DFT results

Q: What does rVV10 give for a neutral S vacancy (site 4 of 6) in Mo2SnS6 (space group P3m1) (36-atom cell)?
A: The calculated gap between filled and empty levels is 0.000 eV.

Task: estimate the DFT-HSE06 result for pyrite-type PbO2 (space group Pa-3).
Answer: calculated gap between filled and empty levels 0.112 eV

Task: estimate the DD-RSH-CAM+SOC result for Bi4As2S3 (space group P-3m1).
Answer: calculated gap between filled and empty levels 0.072 eV

Q: What does DD-r2SCANH give for Bi on the Se site (BiSe) in Mg₂SeTe (space group R3m) (site fraction 1/16)?
A: The calculated gap between filled and empty levels is 1.957 eV, the net spin moment of the cell is 1 μB and the largest spin moment on one atom is 0.335 μB.

Q: What does SCAN+rVV10 give for Ti on the In site (TiIn) in AgInSe₂ (space group R-3m) (site fraction 1/7)?
A: The calculated gap between filled and empty levels is 0.000 eV.

Task: estimate the DFT-HSE06 result for Re on the Mg site (ReMg) (4-fold site) in Mg₂SiO₄ (space group Cmc2₁) (site fraction 1/12).
Answer: calculated gap between filled and empty levels 2.183 eV, net spin moment of the cell 3 μB and largest spin moment on one atom 1.676 μB

Task: estimate the DFT-PBEsol result for P substituting for Zn in ilmenite-type ZnSnO3 (space group R-3) (12.5% P).
Answer: calculated gap between filled and empty levels 0.000 eV

Task: estimate the HISS result for As on the N site (AsN) in Ga₃AlN₃P (space group R3m) (site fraction 1/12).
Answer: calculated gap between filled and empty levels 0.873 eV

Task: estimate the vdW-DF2 result for Cl on the Se site (ClSe) in CuGa₂AsSe₂ (space group I-4m2) (site fraction 1/10).
Answer: calculated gap between filled and empty levels 0.000 eV

Q: What does DFT-r2SCAN give for a neutral vacancy on the Si sublattice (VSi) (site 4 of 7) in GeSi₇ (space group C2/m) (supercell size: 48 atoms)?
A: The calculated gap between filled and empty levels is 0.000 eV.

Task: estimate the DD-RSH-CAM result for Mg substituting for Li in Li2TlBiCl6 (space group R-3) (1 in 6).
Answer: calculated gap between filled and empty levels 2.924 eV, net spin moment of the cell 1 μB and largest spin moment on one atom 0.413 μB

Q: What does DFT-HSE06 give for a neutral Br vacancy (site 3 of 3) in Cs5Nb2S4Br9 (space group Immm) (40-atom cell)?
A: The calculated gap between filled and empty levels is 1.703 eV, the net spin moment of the cell is 1 μB and the largest spin moment on one atom is 0.775 μB.

Q: What does DFT-HSE06 give for In on the Cd site (InCd) in CdHg₃STe₃ (space group R3m) (site fraction 1/4)?
A: The calculated gap between filled and empty levels is 0.000 eV.

Task: estimate the DFT-HSE06 result for a neutral Pd vacancy in RbKPdBr4 (space group Pmmm) (28-atom cell).
Answer: calculated gap between filled and empty levels 1.775 eV, net spin moment of the cell 2 μB and largest spin moment on one atom 0.436 μB

Q: What does r2SCAN+SOC give for Sb substituting for Pb (next to 6 Te) in Pb7S2Te5 (space group P-1) (1 in 14)?
A: The calculated gap between filled and empty levels is 0.000 eV.

Task: estimate the DFT-HSE06 result for pyrite-type PdN2 (space group Pa-3).
Answer: calculated gap between filled and empty levels 0.141 eV

Q: What does BLYP give for Ru on the Cu site (RuCu) in Cu₂ZnSnS₄ (space group I-42m) (site fraction 1/8)?
A: The calculated gap between filled and empty levels is 0.000 eV.

Q: What does RS-DDH give for P on the S site (PS) (site 2 of 2) in CsScS₂ (space group R3m) (site fraction 1/14)?
A: The calculated gap between filled and empty levels is 1.342 eV, the net spin moment of the cell is 1 μB and the largest spin moment on one atom is 0.300 μB.

Q: What does DFT-PBEsol give for P on the S site (PS) in GdTlS₂ (space group R-3m) (25% P substitution)?
A: The calculated gap between filled and empty levels is 0.000 eV.

Task: estimate the DFT-HSE06 result for Pb on the Se site (PbSe) (site 2 of 2) in SeO₂ (space group Pmc2₁) (6.25% Pb substitution).
Answer: calculated gap between filled and empty levels 1.967 eV

Q: What does DFT (LDA) give for I substituting for S (next to 1 S) in BaPd2S4 (space group P21/m) (1 in 16)?
A: The calculated gap between filled and empty levels is 0.000 eV.

Task: estimate the r2SCANh result for neutral antisite P on the Cu sublattice (PCu) (site 2 of 2) in MgCu₂P₂O₈ (space group P1) (supercell size: 26 atoms).
Answer: calculated gap between filled and empty levels 2.155 eV, net spin moment of the cell 0.000 μB and largest spin moment on one atom 0.757 μB

Q: What does DFT-HSE06 give for Ir on the Mg site (IrMg) in wolframite-type MgMoO₄ (site fraction 1/4)?
A: The calculated gap between filled and empty levels is 0.000 eV.

Q: What does r2SCAN+rVV10 give for InSb (space group P3m1)?
A: The calculated gap between filled and empty levels is 0.043 eV.